Task: estimate the DFT-LDA result for anatase TiO2 [I41/amd].
Answer: calculated VBM–CBM gap 2.01 eV
In experiments on it, the band gap is 3.2 eV (anatase, bulk).

Q: What does PBEsol+DMFT give for a neutral Va(V) center in cubic Ag3 Se4 V1 [P4̄3m] (32-atom supercell)?
A: The maximum dynamically screened moment of a d shell in the paramagnetic state is 0.075 Bohr magnetons and the largest instantaneous d-electron local moment is 1.748 Bohr magnetons.

Task: estimate the r2SCAN meta-GGA result for an In(Mg) center in cubic Mg1 Pd1 Rh1 Zn1 [F4̄3m] (site fraction 1/8).
Answer: unit-cell edge length a 6.121 Å, average bond length at the dopant site (8 nearest neighbors) 2.669 Å and volumetric strain based on volume per atom 1.028 %

Task: estimate the HSE06 hybrid DFT result for a Sb(S) center (next to 6 Mg) in hexagonal Mg1 Pb1 S1 Se1 [P6̄m2] (site fraction 1/8).
Answer: calculated widest gap in the density of states around EF 0.491 eV and calculated energy gap between occupied and unoccupied states 0.000 eV

Q: What does HSE06 hybrid DFT give for a neutral v(Al) center (site 4 of 4) in rhombohedral Al6 As5 Sb1 [R3] (relative to the pure elements, supercell of 48 atoms) (remark: doubtful: it includes the strain energy of another functional's geometry)?
A: The E_f is 5.23 eV.

Q: What does N12-SX give for rhombohedral La1 S1 Se1 Tl1(112̄0) surface [R3m] (film 6.4 angstroms in thickness)?
A: The calculated VBM–CBM gap is 2.08 eV.

Task: estimate the HSE03 result for orthorhombic Ge3 Pt6 Si1 [Amm2].
Answer: calculated VBM–CBM gap 0.00 eV

Q: What does DFT-LDA give for a Ga(Au) center (site 2 of 3) in orthorhombic Au5 Cu6 Zn1 [Immm] (site fraction 1/15)?
A: The electronic density of states near the Fermi level (within about 0.4 eV) is 0.280 states/eV per atom.

Q: What does HSE06 hybrid DFT give for a B(C) center (site 4 of 4) in rhombohedral C7 Hf3 Ta4 [R3̄m] (14.3% B-doped)?
A: The electronic density of states near the Fermi level (within about 0.4 eV) is 0.206 states/eV per atom.

Q: What does DFT (PBEsol) give for monoclinic Au1 Fe2 Pd8(100) surface [C2/m] (film 13.2 angstroms in thickness) (remark: doubtful)?
A: The spin polarization near EF is -37.02 %.

Task: estimate the DFT (PBEsol) result for tetragonal Ga3 V5 [I4̄m2] (remark: without LO-TO splitting).
Answer: maximum zone-center phonon frequency (no LO-TO splitting) 333 1/cm

Q: What does HSE06 hybrid DFT give for Zn substituting for Ge (4-fold site) in Ca2Pd4SnGe3 [C222] (1 in 9) (remark: doubtful: it includes the strain energy of another functional's geometry)?
A: The substitutional energy is -0.18 eV.

Task: estimate the r2SCAN meta-GGA result for the (10-10) surface of LuRhSn [P-62m] (13.0 Å film).
Answer: work function φ 3.87 eV

Q: What does HSE06 hybrid DFT give for trigonal Rh1 Ru2(0001) surface [P3̄m1] (film 12.8 angstroms in thickness)?
A: The electronic density of states near the Fermi level (within about 0.2 eV) is 0.888 states/eV per atom.

Task: estimate the BEEF-vdW result for the (11-20) surface of Ca2NH [R-3m] (7.1 Å film) (remark: doubtful: it includes the strain energy of another functional's geometry).
Answer: surface energy γ 1.14 J/m^2

Q: What does HSE06 hybrid DFT give for the (110) surface of Ti6N5 [C2/m] (4.3 Å film) (remark: doubtful: it includes the strain energy of another functional's geometry)?
A: The surface energy γ is 2.64 J/m^2.

Q: What does optB88-vdW give for Te substituting for Cd in stannite Cu2CdSnS4 [I-42m] (1 in 4)?
A: The calculated energy gap between occupied and unoccupied states is 0.000 eV.

Q: What does MACE-MPA-0 (machine-learned potential) give for a neutral v(Ir) center in cubic Cu4 Ir1 Nb1 [F4̄3m] (relative to the pure elements, supercell of 24 atoms)?
A: The E_f is 2.97 eV.

Q: What does PET-OMat-S (machine-learned potential) give for monoclinic Fe1 Pd6 Zn5(100) surface [C2/m] (film 6.5 angstroms in thickness)?
A: The surface energy γ is 1.06 J/m^2.

Task: estimate the r2SCAN meta-GGA result for orthorhombic Cd3 Se2 Te2 Zn1 [Amm2].
Answer: unit-cell edge length a 4.392 Å, lattice constant b 8.863 Å and lattice parameter c 12.45 Å

Q: What does HSE03 give for orthorhombic Ga2 Mg3 Pd3(001) surface [Cmcm] (film 19.6 angstroms in thickness) (remark: doubtful: it includes the strain energy of another functional's geometry)?
A: The surface energy γ is 0.98 J/m^2.

Task: estimate the r2SCAN meta-GGA result for orthorhombic Ca2 Ge1 O4 [Fddd].
Answer: Debye temperature derived from elastic moduli 482.4 K

Task: estimate the r2SCAN meta-GGA result for the (10-10) surface of Mn2Rh3Sb [P-3m1] (15.0 Å film).
Answer: work function φ 4.19 eV

Task: estimate the r2SCAN+D3(BJ) result for chalcopyrite-type ZnSnP₂.
Answer: calculated widest gap in the density of states around EF 1.332 eV and calculated energy gap between occupied and unoccupied states 1.332 eV
As measured, ZnSnP2 (I-42d) has a band gap of 1.45 eV (chalcopyrite, 300 K, direct, undoped).